Calculated properties

crystal	space group	method	result
barium bismuth iodide Ba6BiI5	#12	r²SCAN+rVV10	nearest neighbours (Ba–Bi) 3.41 Å; nearest neighbours (Ba–I) 3.49 Å
Y5Ir2Ge	I4/mcm	r²SCAN	nearest neighbours (Y–Ir) 2.86 Å; nearest neighbours (Y–Ge) 3.22 Å
cesium gallium bromide Cs2GaBr5	#107	r²SCAN+rVV10	nearest neighbours (Ga–Br) 2.36 Å; nearest neighbours (Cs–Br) 3.72 Å
cesium actinium scandium selenide Cs2AcScSe4	#10	r²SCAN+rVV10	nearest neighbours (Sc–Se) 2.77 Å; nearest neighbours (Ac–Se) 3.07 Å; nearest neighbours (Cs–Se) 3.50 Å
Ag2MnGeS4	#82	r²SCAN	nearest neighbours (Ge–S) 2.23 Å; nearest neighbours (Mn–S) 2.41 Å; nearest neighbours (Ag–S) 2.54 Å
Ti2Cu3Si	P63/mmc	r²SCAN	nearest neighbours (Cu–Cu) 2.40 Å; nearest neighbours (Cu–Si) 2.41 Å; nearest neighbours (Ti–Cu) 2.77 Å
intermetallic AgZn4Ga3	#12	r²SCAN	nearest neighbours (Zn–Zn) 2.53 Å; nearest neighbours (Zn–Ga) 2.54 Å; nearest neighbours (Ag–Zn) 2.63 Å; nearest neighbours (Ga–Ga) 2.64 Å
Ag2Zn3Ga8	Cmmm	r²SCAN	nearest neighbours (Ag–Ga) 2.58 Å; nearest neighbours (Zn–Ga) 2.67 Å; nearest neighbours (Zn–Zn) 2.69 Å
barium copper arsenide BaCu2As2	#123	r²SCAN	nearest neighbours (Cu–As) 2.47 Å; nearest neighbours (Ba–As) 3.36 Å
C8H14O2N2	#2	r²SCAN+rVV10	nearest neighbours (H–N) 1.03 Å; nearest neighbours (C–H) 1.09 Å; nearest neighbours (C–O) 1.24 Å; nearest neighbours (C–N) 1.33 Å
intermetallic Sc6FeAl2	#189	r²SCAN	nearest neighbours (Sc–Fe) 2.62 Å; nearest neighbours (Sc–Al) 3.00 Å
intermetallic Zr2NiIn5	#136	r²SCAN	nearest neighbours (Ni–In) 2.58 Å; nearest neighbours (Zr–Ni) 2.68 Å
intermetallic SrAu3Sn2	#12	r²SCAN	nearest neighbours (Au–Sn) 2.71 Å; nearest neighbours (Sr–Au) 3.28 Å
thallium lead nickel fluoride Tl2PbNiF6	#59	r²SCAN+U	nearest neighbours (Ni–F) 1.99 Å; nearest neighbours (Pb–F) 2.42 Å; nearest neighbours (Tl–F) 2.74 Å
Fe4RhAu	F-43m	r²SCAN	nearest neighbours (Fe–Fe) 2.39 Å; nearest neighbours (Fe–Au) 2.82 Å; nearest neighbours (Fe–Rh) 2.82 Å
CsBBr4	#63	r²SCAN+rVV10	nearest neighbours (B–Br) 2.02 Å; nearest neighbours (Cs–Br) 3.59 Å